crystal; symmetry; method; result
Rb3TaTe4; I-43m, no. 217; r²SCAN+rVV10; V/N 41.6 A^3/atom
Ba5Mo2N7; P-1, no. 2; r2SCAN; "B/G 2.27; longitudinal speed of sound 4.15 km s⁻¹; transverse sound velocity 2.19 km s⁻¹; Debye velocity 2.45 km s⁻¹; Debye temperature 267 K; minimum lattice contribution to the thermal conductivity 0.64 W/(m·K)"
Y2Pt9Sb; P4/mmm; r2SCAN; "R(450 nm) 60 %; R(550 nm) 55 %; R(633 nm) 52 %; R(650 nm) 51 %"
La3Pd5Al6; Pmmn, no. 59; r2SCAN; "mean Bader charge on lanthanum atoms 1.43 e; mean Bader charge on palladium atoms -2.11 e; mean Bader charge on aluminum atoms 1.04 e"
RbBiNiCl6; P312, no. 149; r²SCAN+U+rVV10; "ab-plane effective electron mass 17 m_0; c-axis electron effective mass 14 m_0"
Ta2VTe2Se4; P3m1, no. 156; r²SCAN+rVV10; "n(Ta 5d) per atom summed over filled states 3.8; n(V 3d) per atom summed over filled states 4.0; vanadium 3d band centre (filled states only, Fermi level at zero) -1.57 eV; n(Te 5s) per atom summed over filled states 1.8; tellurium 5s band centre (filled states only, Fermi level at zero) -11.09 eV; n(Te 5p) per atom summed over filled states 4.2"
NaSr2YF8; I-4m2, no. 119; HSE06; calculated bandgap 8.98 eV
Fe2Pd6Sb; Fmmm, no. 69; r2SCAN; "Bader volume averaged over Fe sites 10.8 Å^3; Bader volume averaged over Pd sites 16.4 Å^3; Bader volume averaged over Sb sites 16.5 Å^3"
ScTiNiSi2; C2/m, no. 12; r2SCAN; V/N 14.9 A^3/atom
CaIrZn; Imma, no. 74; r2SCAN; "N(EF) with SOC 0.65 per eV per atom; cohesive energy with SOC 3.79 eV atom⁻¹"
NaLa2PaN4; Fmm2; r2SCAN; V/N 17.0 A^3/atom
Sr2Sn3O8; C2/m; r2SCAN; valence-band separation Ev1 − Ev2 0.06 eV